Simulation summary

Calculations on iridium (100) surface, bare before adsorption, with 0.9 × 10¹⁴ Cl atoms/cm² adsorbed (1.18 nm² cell) with r2SCAN+rVV10 yield a number of broken back bonds in the cell of 0. With r2SCAN+rVV10, we obtain for hydroxylated α-Al2O3(1-102), with 4.1 terminal OH and 4.1 bridging OH per nm², after adsorbing 6.6 HCl per nm² (1.22 nm² cell) (remark: a rebuilt layer, which a real surface needn't reach; the starting surface has a lower form) a number of broken back bonds in the cell of 5. With r2SCAN+rVV10, we obtain for a rearranged form of bare C54-TiSi2(001), after adsorbing 5.1 F per nm² (1.57 nm² cell) (remark: a rebuilt layer, which a real surface needn't reach) a number of broken back bonds in the cell of 15. Calculations on a rearranged form of fluorinated wurtzite ZnO(10-10), with F, after replacing 2.2 O per nm² by 2 F each (1.34 nm² cell) with r2SCAN+rVV10 (remark: a rebuilt layer, which a real surface needn't reach) yield a number of broken back bonds in the cell of 11. Calculations on MgO(111), fluorinated (13.1 μ-F per nm²), with 6.6 HF adsorbed per nm² (0.92 nm² cell) with r2SCAN+rVV10 (remark: a rebuilt layer, which a real surface needn't reach) yield a number of broken back bonds in the cell of 18. With r2SCAN+rVV10, we obtain for bare hexagonal La2O3(0001) after exchange of 1.7 O/nm², each for 2 Br (1.20 nm² cell) a number of broken back bonds in the cell of 0. With r2SCAN+rVV10, we obtain for initially bare Rh(111), after adsorbing 8.0 Cl per nm² (0.75 nm² cell) (remark: r2SCAN+rVV10's magnetism here may be an artefact) a number of broken back bonds in the cell of 0. Calculations on the germanium (111) surface, fully chlorine-terminated with one Cl per top Ge atom, after adsorbing 9.6 Cl per nm² (1.25 nm² cell) with r2SCAN+rVV10 (remark: a rebuilt layer, which a real surface needn't reach) yield a number of broken back bonds in the cell of 24. With r2SCAN+rVV10, we obtain for GaAs (110) surface, bare before adsorption, with 3.0 × 10¹⁴ Br atoms/cm² adsorbed (1.35 nm² cell) (remark: a rebuilt layer, which a real surface needn't reach) a number of broken back bonds in the cell of 4. Calculations on 4H-SiC(000-1) with one H per top C atom, after an uptake of 6.1 H nm⁻² (0.98 nm² cell) with r2SCAN+rVV10 (remark: a rebuilt layer, which a real surface needn't reach; on the hexagonally stacked one of this polytype's two terraces) yield a number of broken back bonds in the cell of 3. Calculations on the fluorinated (110) surface of rutile GeO2 bearing 5.6 terminal and 5.6 bridging F atoms per nm², following uptake of 7.5 HF molecules per nm² (1.07 nm² cell) with r2SCAN+rVV10 (remark: a rebuilt layer, which a real surface needn't reach; sensitive to the slab's thickness) yield a number of broken back bonds in the cell of 14. With r2SCAN+rVV10, we obtain for cobalt (0001) surface, bare before adsorption, with 19.0 × 10¹⁴ Cl atoms/cm² adsorbed (0.63 nm² cell) (remark: a lower structure may exist; a rebuilt layer, which a real surface needn't reach) a number of broken back bonds in the cell of 23. With r2SCAN+rVV10, we obtain for initially bare tetragonal SrTiO3(001), TiO2-ended, after adsorbing 0.8 HCl per nm² (1.21 nm² cell) a number of broken back bonds in the cell of 0. Calculations on GaN(0001) with 75% of the surface Ga atoms terminated by NH2 and 25% by NH3, after replacement of 1.0 NH2/nm² with Cl (1.05 nm² cell) with r2SCAN+rVV10 (remark: the polar slab has an unscreened field) yield a number of broken back bonds in the cell of 0. With r2SCAN+rVV10, we obtain for niobium (110) surface, bare before adsorption, with 9.8 × 10¹⁴ F atoms/cm² adsorbed (0.92 nm² cell) a number of broken back bonds in the cell of 0. With r2SCAN+rVV10, we obtain for initially pristine α-MoO3(010) after substitution of 2 Cl for each of 1.5 O atoms per nm² (1.29 nm² cell) (remark: a rebuilt layer, which a real surface needn't reach; the slab may be too thin) a number of broken back bonds in the cell of 1.